First-principles data

bare monoclinic-phase ZrO2 (-111) substrate, Zr atom (bonded to 4 N, and to 2 O of the surface) of intact adsorbed Zr(NEtMe)4, surface concentration Γ = 0.75 nm⁻² | r2SCAN ΔSCF on r2SCAN+rVV10 geometries (remark: its lab check passed, but had no case like this; less sure for a transition metal in a compound) | ΔBE(Zr 3d5/2) vs. the substrate peak -1.05 eV | initial-state component of the Zr 3d5/2 binding energy shift with respect to the substrate line -0.93 eV | final-state component of the Zr 3d5/2 CLS (referenced to the substrate line) -0.12 eV